| compound | system | theory | result |
|---|---|---|---|
| transition state of the gas-phase reaction Si(CH3)2(N(CH3)2)2 + HOSiH2OSiH2OH → Si(CH3)2(N(CH3)2)(OSiH2OSiH2OH) + HN(CH3)2 | singlet path; path: proton relay through the neighboring OH; second reactant: a molecular model of a pair of neighbouring silanols; surface modeled: silica | ωB97X-D3(BJ) | unsigned imaginary frequency ν_i 231 cm⁻¹; length of the additional N-Si bond between the two reactants 2.18 Å; N–Si Mayer BO (additional inter-reactant bond) 0.41; net charge of the first reactant fragment from Hirshfeld population analysis 0.40 e |
| transition state for gas-phase ligand exchange between TiBr4 and SiH(CH3)3 to give TiHBr3 and SiBr(CH3)3 | on the singlet potential energy surface | ωB97X-D3(BJ) | unsigned imaginary frequency ν_i 148 cm⁻¹; length of the additional Ti-Si bond between the two reactants 3.09 Å; Ti–Si Mayer BO (additional inter-reactant bond) 0.23; net charge of the first reactant fragment from Hirshfeld population analysis -0.14 e |
| transition state of the gas-phase protolysis MoO2Br2 + HN(CH3)2 → MoO2(N(CH3)2)Br + HBr | on the singlet potential energy surface | ωB97X-D3(BJ) | unsigned imaginary frequency ν_i 658 cm⁻¹; net charge of the first reactant fragment from Hirshfeld population analysis -0.18 e |
| transition state of the gas-phase protolysis CoCp(CO)2 + HI → CoI(CO)2 + CpH | on the singlet potential energy surface | ωB97X-D3(BJ) | unsigned imaginary frequency ν_i 576 cm⁻¹; length of the additional Co-H bond between the two reactants 1.86 Å; Co–H Mayer BO (additional inter-reactant bond) 0.16; net charge of the first reactant fragment from Hirshfeld population analysis 0.48 e |
| transition state of the gas-phase protolysis Rh(C2H4)2Cp + N2H4 → Rh(NH2NH)(C2H4)2 + CpH | on the singlet potential energy surface | ωB97X-D3(BJ) | unsigned imaginary frequency ν_i 803 cm⁻¹; net charge of the first reactant fragment from Hirshfeld population analysis 0.04 e |
| the transition state of the gas-phase ligand exchange Ta(CH3)3Cl2 + Si2H6 → TaH(CH3)2Cl2 + CH3SiH2SiH3 | singlet path | ωB97X-D3(BJ) | unsigned imaginary frequency ν_i 235 cm⁻¹; length of the additional Ta-Si bond between the two reactants 2.85 Å; Ta–Si Mayer BO (additional inter-reactant bond) 0.36; net charge of the first reactant fragment from Hirshfeld population analysis 0.04 e |
| transition state of the gas-phase reaction Ru(tmm)(CO)2 + SiH3NHSiH3 → RuH(N(SiH3)2)(tmm)(CO)2 | singlet path; second reactant: a molecular model of an imide bridge; surface modeled: silicon nitride; tmm: trimethylenemethane | ωB97X-D3(BJ) | unsigned imaginary frequency ν_i 679 cm⁻¹; length of the additional C-H bond between the two reactants 1.86 Å; C–H Mayer BO (additional inter-reactant bond) 0.16; net charge of the first reactant fragment from Hirshfeld population analysis 0.33 e |
| the transition state of the gas-phase abstraction CoCl2 + SiH3 → CoCl + SiH3Cl | triplet path | ωB97X-D3(BJ) | unsigned imaginary frequency ν_i 126 cm⁻¹; length of the additional Co-Si bond between the two reactants 2.40 Å; Co–Si Mayer BO (additional inter-reactant bond) 0.59; net charge of the first reactant fragment from Hirshfeld population analysis -0.15 e; net spin population (α − β) on the first reactant moiety 2.12 |
| the transition state of the gas-phase abstraction MoBr4 + SiH3 → MoBr3 + SiH3Br | quartet path | ωB97X-D3(BJ) | unsigned imaginary frequency ν_i 114 cm⁻¹; length of the additional Mo-Si bond between the two reactants 2.80 Å; Mo–Si Mayer BO (additional inter-reactant bond) 0.39; net charge of the first reactant fragment from Hirshfeld population analysis -0.05 e; net spin population (α − β) on the first reactant moiety 2.80 |
| transition state of the gas-phase protolysis Mo(N(CH3)2)4 + CH3OH → Mo(N(CH3)2)3(CH3O) + HN(CH3)2 | on the singlet potential energy surface | ωB97X-D3(BJ) | unsigned imaginary frequency ν_i 880 cm⁻¹; net charge of the first reactant fragment from Hirshfeld population analysis 0.15 e |
| transition state for gas-phase ligand exchange between SiH2Cl2 and AlH3 to give SiH3Cl and AlH2Cl | on the singlet potential energy surface | ωB97X-D3(BJ) | unsigned imaginary frequency ν_i 265 cm⁻¹; length of the additional Si-Al bond between the two reactants 2.89 Å; Si–Al Mayer BO (additional inter-reactant bond) 0.20; net charge of the first reactant fragment from Hirshfeld population analysis 0.00 e |
| transition state of the gas-phase reaction Si(CH3)3(OCH3) + Si(OH)3(Si(OH)3) → Si(CH3)3(Si(OH)3) + Si(OH)3(OCH3) | singlet path; second reactant: a molecular model of an oxygen vacancy, which is an Si-Si bond; surface modeled: silica | ωB97X-D3(BJ) | unsigned imaginary frequency ν_i 98 cm⁻¹; net charge of the first reactant fragment from Hirshfeld population analysis 0.28 e |